Th2Ge (I4/mcm): calculated and measured properties

Lattice constant a
- calculated, DFT-r2SCAN: 7.429 Å
- expt.: 7.412 Å (x-ray diffraction)

Lattice constant c
- calculated, DFT-r2SCAN: 6.084 Å
- expt.: 6.08 Å (x-ray diffraction)